Computed values

rev-vdW-DF2 gives a (010)-cut slab of HfZrO₄ (thickness t ≈ 10 Å (ordered-cell indices)) an electron affinity of 4.0 eV.
r2SCAN gives the (112̄0) face of CuPt-ordered In₂AsSb (film thickness 8.9 Å) an electron affinity of 4.0 eV.